[r²SCAN] NiCu₅Al₄ [No. 156], In incorporated on the Al sublattice (site 2 of 4), doped with 25% indium: density of states within about 0.4 eV of the Fermi energy = 0.453 states/eV per atom, spin polarization near EF = -22.14 %
[HSE06] Ag4Al3 [Cm], (010) surface, 4.4 Å film: calculated band gap = 0.00 eV